Within r²SCAN+U, NbV3P6O24 in P1, no. 1 is found to have a hole mass (at 19° from the normal to the ac plane) of 14 m_e and a hole mass (at 20° from [10−1]) of 22 m_e. Within r²SCAN+rVV10, C2H4AgN3S2 in P21/c is found to have an elastic constant (C46) of 3.3 GPa. GaCa2RbO4 in Cmcm, no. 63 was studied in HSE06, where its calculated least direct gap equals 4.55 eV and its calculated band gap with spin-orbit coupling equals 4.51 eV. BiPd2Sb in P-6m2, no. 187 was studied in r²SCAN, where its mean Bader charge (Pd) equals -0.41 e, its mean Bader charge (Bi) equals 0.47 e and its mean Bader charge (Sb) equals 0.35 e. Within r²SCAN+rVV10, Fr2ICl in R-3m, no. 166 is found to have a hole mass (in the ab plane) of 4.8 m_e and a hole mass (along c) of 27 m_e. Within r²SCAN, BiSc3 in I4/mmm, no. 139 is found to have a mean Bader charge (Sc) of 0.64 e and a mean Bader charge (Bi) of -1.93 e. The 119Sn Mössbauer spectrum of 1T-stannic selenide in P-3m1, no. 164 was studied in r²SCAN+rVV10, where its isomer shift against CaSnO3 or SnO2 (Sn) equals 1.36 mm/s, its quadrupole splitting (Sn) equals -0.01 mm/s, its field gradient Vzz (Sn) equals 0.112 ×10²¹ V/m² and its field gradient's asymmetry (Sn) equals 0.00. Within r²SCAN, AgCu2O10S2 in C2/m, no. 12 is found to have a magnetic moment of 0.1 μB/atom. Within r²SCAN+U, PbCrVO5 in C2/c is found to have an electron effective mass of 1.80 m_e. Within r²SCAN+rVV10, NaRb2Cs3Br6 in C2/m, no. 12 is found to have a mean Bader charge (Cs) of 0.83 e, a mean Bader charge (Rb) of 0.83 e, a mean Bader charge (Na) of 0.89 e and a mean Bader charge (Br) of -0.84 e. Within HSE06, OsOF3 in Cmcm, no. 63 is found to have a calculated least direct gap of 2.54 eV. La6As5Te in C2/m, no. 12 was studied in r²SCAN+rVV10, where its elastic constant (C44) equals 57.7 GPa, its elastic constant (C55) equals 57.7 GPa, its elastic constant (C66) equals 43.4 GPa, its elastic constant (C15) equals -20.1 GPa, its elastic constant (C25) equals 20.4 GPa and its elastic constant (C35) equals 0.0 GPa. UScCa2O6 in P21/c, no. 14 was studied in r²SCAN+U, where its site moments (U) equals 0.89 μB. AgPd2Co in P4/mmm, no. 123 was studied in r²SCAN, where its interband ε2 (0.5 eV) equals 96, its interband ε2 (0.75 eV) equals 83, its interband ε2 (1 eV) equals 44, its interband ε2 (1.25 eV) equals 28, its interband ε2 (1.5 eV) equals 32 and its interband ε2 (2 eV) equals 19. CaLa6Mg5 in Cmmm was studied in r²SCAN, where its nearest neighbours (La–Mg) equals 3.40 Å and its nearest neighbours (Ca–La) equals 3.56 Å. Within r²SCAN+rVV10 shifted to the HSE06 gap, LaCsS2 in R-3m, no. 166 is found to have an onset of direct absorption at 1 per μm of 3.53 eV, a calculated onset above band gap of 0.21 eV, an onset of direct absorption at 10 per μm of 3.73 eV, a direct absorption at 589 nm of 0.00 per μm and an efficiency of an ideal solar cell 0.5 μm thick by direct absorption of 1.0 %. Sc4SbN3 in P63/mmc, no. 194 was studied in r²SCAN, where its reflectance (450 nm) equals 21 %, its reflectance (550 nm) equals 38 %, its reflectance (633 nm) equals 53 % and its reflectance (650 nm) equals 56 %. Within HSE06, C11H16ClNO2 in P-1 is found to have a calculated band gap of 4.4 eV. Within r²SCAN, Ru2CoCr in P4/mmm, no. 123 is found to have a resistivity times mean free path along worst axis of 7.99 ×10⁻¹⁶ Ω m² and a spin polarisation of current of -11 %. CaMg6Zr in P-6m2 was studied in r²SCAN, where its states at the Fermi level equals 0.71 per eV per atom. Within r²SCAN, ZnPtPd in Cmmm, no. 65 is found to have a calculated band gap of 0.0 eV. Within r²SCAN, PuSr2KO6 in P21/c, no. 14 is found to have a formation energy of -2.8 eV/atom. C7H14NNaO9P2 in P-1 was studied in r²SCAN+rVV10, where its calculated least direct gap equals 3.52 eV. Within r²SCAN, Ir2P in Fm-3m is found to have an interband ε2 (3 eV) of 16 and an interband ε2 (5 eV) of 9.3.